DFT results

When a vacant O site near the interface of the Hf0.5Zr0.5O2/SiO2 stack on the (001) face of Si (2.1 Å into the amorphous SiO2 from interface 2, the first interface of SiO2 with Hf0.5Zr0.5O2, at a site bonded to 2 Si) is calculated with HSE06 (remark: one site in one model; shallow levels aren't counted), the stable charge state throughout the Si band gap is 0.00 e. We ran TASK on a regular Si atom (as a self-trapping site) near the interface of La-doped HfO2/SiO2 on Si(001) (2.0 Å from the lower Si(001) interface (interface 4) into the amorphous SiO2, bonded to 4 O atoms) (remark: one site in one model; shallow levels aren't counted) and found that its stable charge state throughout the Si band gap is 0.00 e.